DFT results

r2SCAN run on SrCrF6 (space group P312, trigonal), lattice parameters set to SrMoF6 values finished: highest spin moment of any atom = 1.736 μB
PBEsol+SOC run on AgCuAsO4 (space group I-4, tetragonal), under +4.5% shear between [100] and [001] finished: highest spin moment of any atom = 0.530 μB, magnitude of the largest atomic orbital magnetic moment = 0.111 μB
HSE06 run on NaLaVO4 (space group P4/nmm, tetragonal), -0.75% [001] uniaxial strain (remark: not the ground state) finished: highest spin moment of any atom = 0.769 μB, strain-induced change in total energy = 0.192 meV atom⁻¹, uniaxial stress (tension positive) = -0.650 GPa
TASK run on Fe2BiSbO8 (space group Immm, orthorhombic) finished: highest spin moment of any atom = 4.259 μB